Computed values

* formation of the NbCl₅⁻ product ion from gas-phase NbCl₅(C₂H₄)⁻ by C₂H₄ loss: ωB97M-V//ωB97X-D3(BJ) (remark: not checked against measurements) ΔE_diss(0 K) 0.27 eV
* OH-bearing amorphous InGaZnO₄ in reconstructed form, with OH exchanged for F at 3.4 per nm², recoil ejection of InF from the surface, kick along the outward normal to the group InF as a whole, which has 4 In-O and 1 In-F bonds to the surface and whose In lies 1.99 Å below the highest atom, 1.16 nm² cell at 0 K, one trajectory after a recoil of 8.959 eV, the departing fragment being the kicked atoms with any ligands that hung on them, less any that have broken away: r²SCAN molecular dynamics (remark: may be off, as the trajectory didn't conserve energy well; a learned potential made the glass) sphere-integrated spin magnetization of the escaping fragment at 193.3 fs 0.00 Bohr magnetons, sphere-integrated spin magnetization of the escaping fragment at 269.8 fs 0.00 Bohr magnetons, sphere-integrated spin magnetization of the escaping fragment at 335.8 fs 0.00 Bohr magnetons, sphere-integrated spin magnetization of the escaping fragment at 421.3 fs 0.00 Bohr magnetons, sphere-integrated spin magnetization of the escaping fragment at 497.8 fs 0.00 Bohr magnetons
* MgO in Fm-3m, Li on Mg's site next to a vacancy of Mg, charge -1, spin 1, about C2v symmetry: HSE06 hybrid DFT total net spin on lithium atoms -0.01 electrons, total net spin on magnesium atoms -0.01 electrons, total net spin on oxygen atoms 2.02 electrons
* the gas-phase silylation Cu(P(CH3)3)(acac) + Si2H6 → Cu(P(CH3)3)(SiH3) + SiH3OC(CH3)(CHC(CH3)(O)), acac: acetylacetonate: r²SCAN-D4//ωB97X-D3(BJ) (remark: not checked against measurements) singlet TS enthalpy relative to isolated reactants (T = 298 K) 61.2 kJ mol⁻¹
* N incorporated interstitially just under the mixed Al–Ru termination of RuAl(110), 1.3 N atoms/nm², most stable site 2.15 to 4.3 Å deep: BEEF-vdW on rescaled rev-vdW-DF2 geometries (remark: the same calculation in rev-vdW-DF2 missed its lab check on pure metals) absorption energy of N relative to NH₃(g) − 3/2 H₂(g) (negative = exothermic) 1.50 eV, relative energy (on-surface nitrogen taken as zero) 1.37 eV
* GaP in F-43m, N on P's site at the coherent twin boundary on (111), a rotation twin, charge 0: r²SCAN (VASP) net atomic charge of N from Bader analysis, site nearest the fault plane -1.4 e, minimum N–Ga separation for the site nearest the fault plane 2.061 Å, N off-site displacement (site nearest the fault plane) 0.00 Å, nitrogen Bader net charge away from the fault (bulk-like site) -1.4 e, minimum N–Ga distance far from the fault plane 2.061 Å, N off-site displacement (far from the fault plane) 0.00 Å
* In-Zn-O in the amorphous phase (In:Zn at. ratio 1:5), O atom (bonded to 1 In and 3 Zn; 3.81 Å from the defect) at interstitial H (charge +1; as a hydroxyl; nearest metals In at 2.5 Å, Zn at 2.5 Å, Zn at 2.6 Å, Zn at 2.8 Å and Zn at 2.8 Å): HSE06 on r²SCAN geometries (remark: such values missed their lab check; a learned potential made the glass; includes a lasting rearrangement of the glass) C_Q (e²qQ/h) of ¹⁷O 1.96 MHz
* decomposition of surface-bound SiF₃CH₃ to surface-bound SiF₂CH₃ and F on Si-terminated ZrSi₂(021) (c < a < b): rev-vdW-DF2 (remark: this method missed its lab check; DFT didn't follow the whole path) forward activation barrier from the adsorbed reactant 0.44 eV, transition-state energy relative to the gas-phase reactant 0.16 eV
* reaction Ru(tmm)(CO)3* → Ru(CH2C(CH)CH2)(CO)3* + H* on Ru(10-15) precovered with 8.9 CO per nm², 1.69 nm² cell, tmm: trimethylenemethane: RPBE//rev-vdW-DF2 (remark: an adsorbed state may be short-lived; the reactant is unbound in this method, so this means little) forward activation barrier from the adsorbed reactant 1.39 eV
* nitrogen dangling bond with two Al neighbours and one Ga neighbour plus an added F atom, near the interface of Si₃N₄ grown on the polar faces of Al₀.₂₅Ga₀.₇₅N, 1.0 Å into the Al0.25Ga0.75N from interface 2, the N face, (000-1), of Al0.25Ga0.75N against Si3N4: HSE06 hybrid DFT (remark: one site in one model) net spin polarization N↑ − N↓ in charge state 0 0.00 Bohr magnetons, minimum bond length at the F atom (F–N bond), charge state 0 1.453 Å, partial charge of the fluorine atom from intrinsic atomic orbitals, charge state 0 -0.23 e
* Si(100)-(2×1), with one H on each dimer atom, then modified (added HF: 2.5 per nm²), recoil ejection of H from the surface, kick along the outward normal to the H atom, which has 1 H-Si bond to the surface and lies 0.31 Å below the highest atom, 1.18 nm² cell at 0 K, one trajectory after a recoil of 3.707 eV: r²SCAN molecular dynamics magnetization integrated over the atomic spheres of the H at 2.14 fs 0.00 Bohr magnetons, magnetization integrated over the atomic spheres of the H at 4.96 fs 0.00 Bohr magnetons, magnetization integrated over the atomic spheres of the H at 9.24 fs 0.32 Bohr magnetons, magnetization integrated over the atomic spheres of the H at 15.34 fs 0.36 Bohr magnetons
* heterobilayer of SnSSe over SnSe₂, stacked AbC CaB, with atomic planes S, Sn, Se from the bottom up in the upper layer, sites lettered from the bottom, anions in capitals, strained to a common lattice: rev-vdW-DF2 (remark: not checked against measurements) electrostatic potential step Δφ across the slab (vacuum above minus below) 322.3 mV